Zr3PTe14 (space group Cm), middle pair; r²SCAN+D3(BJ) (remark: doubtful: the cells may differ in a second way, such as a distortion that only some of them made, so their differences needn't come from the stated change); E_int of the pair (< 0 for attraction): 0.001 eV
Pt6NbAl8 (space group P-31m, no. 162), pair in the far arrangement; r²SCAN+SOC (remark: doubtful: it includes the strain energy of another functional's geometry); E_int of the pair (< 0 for attraction): -0.131 eV
Bi2Si3O8Br (space group P1), middle pair; r²SCAN+rVV10 (remark: doubtful: the cells may be in different spin or electronic states, so their differences needn't come from the stated change); E_int of the pair (< 0 for attraction): -4.338 eV
Li17CoO18 (space group C2, no. 5), middle dopant pair; PBEsol (remark: doubtful: two programs disagree under PBEsol); E_int of the pair (< 0 for attraction): -1.921 eV
Ag2Cd4Tl2S7Cl (space group Cm, no. 8), pair in the far arrangement; r²SCAN+D4 (remark: doubtful: it includes the strain energy of another functional's geometry); E_int of the pair (< 0 for attraction): -0.413 eV
Be2Cd5GaSe8 (space group I222, no. 23), pair in the far arrangement; PET-MAD-S 1.6 (machine-learned potential) (remark: doubtful: the cell, or its vacuum, may be too small for this result); E_int of the pair (< 0 for attraction): 0.729 eV
Cu4Zn2Sn2CSe7 (space group Cm, no. 8), middle dopant pair; r²SCAN+D3(BJ); E_int of the pair (< 0 for attraction): 0.127 eV
HfMo11Ge4 (space group Immm, no. 71), dopants on nearby sites; PET-OMAD-S (machine-learned potential); E_int of the pair (< 0 for attraction): 0.269 eV
BeSe8 (space group P1, no. 1), pair in the far arrangement; PET-OMat-S+D3(BJ) (machine-learned potential); E_int of the pair (< 0 for attraction): -0.558 eV
ZnW8N9 (space group R3m), close pair; r²SCAN+SOC (remark: doubtful: it includes the strain energy of another functional's geometry); E_int of the pair (< 0 for attraction): 0.498 eV
TaMo7Ga4C4 (space group P-6m2, no. 187), middle dopant pair; r²SCAN+SOC (remark: doubtful: it includes the strain energy of another functional's geometry); E_int of the pair (< 0 for attraction): -0.071 eV
Mg5PbGe6O18 (space group P1, no. 1), middle dopant pair; LDA (remark: doubtful: it includes the strain energy of another functional's geometry); E_int of the pair (< 0 for attraction): -1.036 eV
Hf7NbRh2Zn2 (space group I4/mmm, no. 139), pair in the far arrangement; HSE06 (remark: doubtful: it includes the strain energy of another functional's geometry); E_int of the pair (< 0 for attraction): -0.003 eV
Ca3Zr3Te3S2O16 (space group P1, no. 1), dopants on nearby sites; vdW-DF3-opt1 (remark: doubtful: it includes the strain energy of another functional's geometry); E_int of the pair (< 0 for attraction): 0.212 eV
Nb8CuRh7 (space group I4/mmm, no. 139), middle dopant pair; MACE-MPA-0 (machine-learned potential); E_int of the pair (< 0 for attraction): -0.041 eV
Ir4NbSn7 (space group Amm2, no. 38), middle dopant pair; revTPSS (remark: doubtful: it includes the strain energy of another functional's geometry); E_int of the pair (< 0 for attraction): 0.127 eV
Li5PbNb2O8 (space group P2, no. 3), dopants on nearby sites; TM (remark: doubtful: it includes the strain energy of another functional's geometry); E_int of the pair (< 0 for attraction): -2.329 eV
Ti4Si2CdSb5 (space group Amm2, no. 38), middle dopant pair; HSE03+SOC (remark: doubtful: it includes the strain energy of another functional's geometry); E_int of the pair (< 0 for attraction): 0.236 eV
Sc7BiTe2Se2 (space group P1, no. 1), dopants on nearby sites; HSE06 (remark: doubtful: it includes the strain energy of another functional's geometry); E_int of the pair (< 0 for attraction): -1.199 eV
Ga3Al10Zn2P6As9 (space group P1), close pair; AM05 (remark: doubtful: it includes the strain energy of another functional's geometry); E_int of the pair (< 0 for attraction): 0.042 eV
Zn25Fe2Se27 (space group I-4m2), middle pair; r²SCAN+rVV10 (remark: doubtful: it includes the strain energy of another functional's geometry); E_int of the pair (< 0 for attraction): -0.348 eV
Mg8O2AsS5 (space group P1, no. 1), dopants on nearby sites; r2SCAN; E_int of the pair (< 0 for attraction): -1.256 eV
Y6Sc6ON11 (space group P1, no. 1), pair in the far arrangement; PBEsol (remark: doubtful: the reference from which the result counts may be unsound); E_int of the pair (< 0 for attraction): 0.153 eV
In2Al6SnSb7 (space group Imm2, no. 44), pair in the far arrangement; PBEsol (remark: doubtful: the reference from which the result counts may be unsound); E_int of the pair (< 0 for attraction): -0.185 eV
LuCd8S9 (space group R3m, no. 160), pair in the far arrangement; MS1 (remark: doubtful: it includes the strain energy of another functional's geometry); E_int of the pair (< 0 for attraction): 0.312 eV
Y9AgPd5Cu3 (space group Cm, no. 8), dopants on nearby sites; HSE06 (remark: doubtful: it includes the strain energy of another functional's geometry); E_int of the pair (< 0 for attraction): 0.005 eV
Cd9Al2Zn13O24 (space group P31m, no. 157), middle dopant pair; HSE06 (remark: doubtful: it includes the strain energy of another functional's geometry); E_int of the pair (< 0 for attraction): 0.919 eV
Hf2ZrTiAsS7 (space group P1, no. 1), pair in the far arrangement; rev-vdW-DF2 (remark: doubtful: it includes the strain energy of another functional's geometry); E_int of the pair (< 0 for attraction): -0.422 eV
Cd4GaP7 (space group P1, no. 1), dopants on nearby sites; r2SCAN (remark: doubtful); E_int of the pair (< 0 for attraction): -0.006 eV
MgCd5Zn6S9Se3 (space group Cm, no. 8), pair in the far arrangement; PET-OMAD-S (machine-learned potential); E_int of the pair (< 0 for attraction): 0.201 eV
GaAl3B4CN7 (space group P1, no. 1), pair in the far arrangement; PET-OMat-S+D3(BJ) (machine-learned potential) (remark: doubtful: the cells may differ in a second way, such as a distortion that only some of them made, so their differences needn't come from the stated change); E_int of the pair (< 0 for attraction): -1.920 eV
Mg7CuSi4 (space group P-1, no. 2), dopants on nearby sites; PBEsol+D3(BJ) (remark: doubtful: it includes the strain energy of another functional's geometry); E_int of the pair (< 0 for attraction): -0.112 eV